DFT results

an intermediate of the gas-phase insertion RhCl(CO)2 + SiF2 → Rh(SiClF2)(CO)2, singlet, with both the old and the new bonds / ωB97M-V//ωB97X-D3(BJ) (remark: not checked against measurements) / enthalpy at 298 K relative to the separated reactants -207.0 kJ/mol
gas-phase ZrCl₄ + SiF₂ → Zr(SiClF₂)Cl₃ insertion intermediate, singlet, with both the old and the new bonds / r2SCAN-D4//ωB97X-D3(BJ) (remark: not checked against measurements) / enthalpy at 298 K relative to the separated reactants -46.4 kJ/mol
an intermediate of the gas-phase ligand exchange TiBr4 + AlCl3 → TiBr3Cl + AlBrCl2, singlet, with both the old and the new bonds / r2SCAN-D4//ωB97X-D3(BJ) (remark: not checked against measurements) / enthalpy at 298 K relative to the separated reactants -46.7 kJ/mol
encounter complex for gas-phase conversion of SiHCl₃ and AlI₃ into SiCl₃I and AlHI₂ by ligand exchange, singlet / r2SCAN-D4//ωB97X-D3(BJ) (remark: not checked against measurements) / enthalpy at 298 K relative to the separated reactants -22.2 kJ/mol
the reactant complex of the gas-phase ligand exchange MoCl5 + Zn(C2H5)2 → Mo(C2H5)Cl4 + Zn(C2H5)Cl, doublet / PBE0-D3(BJ)//ωB97X-D3(BJ) (remark: not checked against measurements) / enthalpy at 298 K relative to the separated reactants -23.1 kJ/mol
product complex of the gas-phase reaction HfCpCl3 + SiH(OSiH3)3 → HfHCpCl2 + SiCl(OSiH3)3, singlet; second reactant: a molecular model of a hydride; surface modeled: silica / PW6B95-D3(BJ)//ωB97X-D3(BJ) (remark: not checked against measurements) / enthalpy at 298 K relative to the separated reactants 35.1 kJ/mol
product adduct of Si(CH₂)(CH₃)₂(OCH₃) and Si(OH)(OSiH₃)₃ resulting from the gas-phase reaction between Si(CH₃)₃(OCH₃) and Si(O)(OSiH₃)₃, doublet; second reactant: a molecular model of a non-bridging oxygen, which is an Si-O radical; surface modeled: silica / PW6B95-D3(BJ)//ωB97X-D3(BJ) (remark: not checked against measurements) / enthalpy at 298 K relative to the separated reactants -123.7 kJ/mol
intermediate in the gas-phase formation of Al(C₂H₅)F₂ and Al(C₂H₅)₂F from AlF₃ and Al(C₂H₅)₃ via ligand exchange, singlet, with both the old and the new bonds / PW6B95-D3(BJ)//ωB97X-D3(BJ) (remark: not checked against measurements) / enthalpy at 298 K relative to the separated reactants -168.2 kJ/mol
the reactant complex of the gas-phase reaction Al(CH3)3 + Si(OCH3)(OSiH3)3 → Al(OSi(OSiH3)3)(CH3)2 + C2H6, singlet; second reactant: a molecular model of a methoxy group; surface modeled: silica / r2SCAN-D4//ωB97X-D3(BJ) (remark: not checked against measurements) / enthalpy at 298 K relative to the separated reactants -76.3 kJ/mol
encounter complex for gas-phase conversion of Ni(CH₂CHCH₂)₂ and Al(CH₃)₃ into Ni(CH₂CHCH₂)(CH₃) and Al(CH₂CHCH₂)(CH₃)₂ by ligand exchange, singlet / ωB97M-V//ωB97X-D3(BJ) (remark: not checked against measurements) / enthalpy at 298 K relative to the separated reactants -25.9 kJ/mol
reactant-side complex (gas-phase protolysis, InCl₃ + HCOOH → In(HCOO)Cl₂ + HCl), singlet / r2SCAN-D4//ωB97X-D3(BJ) (remark: not checked against measurements) / enthalpy at 298 K relative to the separated reactants -101.2 kJ/mol
product complex of the gas-phase ligand exchange Rh(cod)Cp + AlH3 → RhH(cod) + AlH2Cp, singlet; cod: 1,5-cyclooctadiene / PW6B95-D3(BJ)//ωB97X-D3(BJ) (remark: not checked against measurements) / enthalpy at 298 K relative to the separated reactants -93.6 kJ/mol